Calculations on Hf3TiC3N (Amm2) with DFT (LDA) yield an electronic density of states near the Fermi level (within about 0.2 eV) of 0.204 states/eV per atom. Calculations on La2Ni4AlSi3 (P-4m2) with r²SCAN-L yield an electronic density of states near the Fermi level (within about 0.2 eV) of 0.707 states/eV per atom. Calculations on AlIr4Ta3 (P4/mmm, No. 123) with WC yield an electronic density of states near the Fermi level (within about 0.2 eV) of 0.605 states/eV per atom. Calculations on TaV2Ge2 (P4/mbm) (+2% uniaxial strain along [100], other dimensions held) with DFT-r2SCAN yield an electronic density of states near the Fermi level (within about 0.2 eV) of 0.695 states/eV per atom, a strain energy per atom of 1.210 meV per atom and an axial stress under uniaxial loading (tensile positive) of 3.052 GPa. With DFT-r2SCAN, we obtain for Nb3B4 (Immm, No. 71) ([010]–[100] shear strain: +4.5%) an electronic density of states near the Fermi level (within about 0.2 eV) of 0.278 states/eV per atom, a strain energy per atom of 16.68 meV per atom and a shear stress of 11.36 GPa. Calculations on Ni3Co (I4/mmm, No. 139) with DFT-r2SCAN yield an electronic density of states near the Fermi level (within about 0.2 eV) of 0.970 states/eV per atom, a spin polarization around the Fermi energy of -71.55 %, an arithmetic mean of the Voigt and Reuss shear moduli of 105.6 GPa, a polycrystalline Young's modulus (Hill) of 272.7 GPa, a C11 of 300.5 GPa and a C12 of 188.0 GPa. Calculations on La3Rh2NiSn3 (P-62m) with DFT-PBEsol yield an electronic density of states near the Fermi level (within about 0.2 eV) of 0.584 states/eV per atom, an arithmetic mean of the Voigt and Reuss shear moduli of 43.85 GPa, a polycrystalline Young's modulus (Hill) of 114.9 GPa, a C11 of 148.7 GPa, a C12 of 70.98 GPa and a C13 of 77.88 GPa. Calculations on CoTa (P4/nmm, No. 129) (lattice parameters set to TaRh values) with SCAN+rVV10 yield an electronic density of states near the Fermi level (within about 0.2 eV) of 0.702 states/eV per atom, a mean magnitude of the group velocity on the Fermi surface of 3.118 10⁵ m/s, a spin polarization around the Fermi energy of -43.62 % and a largest atomic spin magnetic moment of 1.635 μ_B. With DFT-r2SCAN, we obtain for Ga2Mo2C (P63/mmc, No. 194) (-0.8% [0001] uniaxial strain) an electronic density of states near the Fermi level (within about 0.2 eV) of 0.395 states/eV per atom, a strain energy per atom of 0.772 meV per atom and an axial stress under uniaxial loading (tensile positive) of -2.471 GPa. With DFT-PBEsol, we obtain for Ga3PtLa (I4mm, No. 107) (lattice parameters set to LaNiGa3 values) an electronic density of states near the Fermi level (within about 0.2 eV) of 0.449 states/eV per atom. Calculations on AlIn4N4Sb (Imm2, No. 44) with DFT-PBEsol yield an electronic density of states near the Fermi level (within about 0.2 eV) of 0.246 states/eV per atom. With MS-PBEl, we obtain for HfTiCN (R3m, No. 160) an electronic density of states near the Fermi level (within about 0.2 eV) of 0.286 states/eV per atom and a mean magnitude of the group velocity on the Fermi surface of 6.907 10⁵ m/s. Calculations on SnCoMg2 (P63/mmc, No. 194) (ε_biax = +0.5% in the (0001) plane) with DFT-HSE06 yield an electronic density of states near the Fermi level (within about 0.2 eV) of 0.345 states/eV per atom. Calculations on Ni3NbTa (P4mm, No. 99) with DFT-PBEsol yield an electronic density of states near the Fermi level (within about 0.2 eV) of 0.593 states/eV per atom. With rev-vdW-DF2, we obtain for molybdenum disulphide (P63mc, No. 186) (lattice parameters set to VS2 values) an electronic density of states near the Fermi level (within about 0.2 eV) of 0.379 states/eV per atom. Calculations on Pt2Al3 (P63/mmc) (at 3 GPa) with WC yield an electronic density of states near the Fermi level (within about 0.2 eV) of 0.406 states/eV per atom.